DFT results

K₂PdSe₂ [Immm] by evGW0@r²SCAN → calculated bandgap energy 2.46 eV
wurtzite CSi, +0.75% isotropic strain within the (112̄0) plane by DFT-LDA → calculated bandgap energy 2.11 eV; vs experiment: unstrained CSi (2H, P63mc): band gap = 3.3 eV
InPdPtSc [F4̄3m] by HSE12 → calculated bandgap energy 0.00 eV
HfRhPtAl [I-4m2] by HSE06 hybrid DFT → calculated bandgap energy 0.00 eV
PdTiZr [P4/mmm] by HSE06 hybrid DFT → calculated bandgap energy 0.00 eV
CuGaHfPd [F4̄3m] by HISS → calculated bandgap energy 0.00 eV
BeMgTe₄Zn₂ [P4̄2m] by r²SCAN0 → calculated bandgap energy 3.55 eV
CuN₂Sr₂ [I4/mmm] by HSE06 hybrid DFT → calculated bandgap energy 0.00 eV
Ga2SiSe [I-42d] by HSE06 hybrid DFT → calculated bandgap energy 1.78 eV
As₂B₃InSb₂ [R3m] by HSEsol → calculated bandgap energy 0.00 eV
La2HfZrGe2 [C2/m] by HSE06 hybrid DFT → calculated bandgap energy 0.00 eV
Ga₂GeMgN₄ [I4̄2m], ε_[001] = -1.5%, uniaxial by RS-DDH → calculated bandgap energy 3.72 eV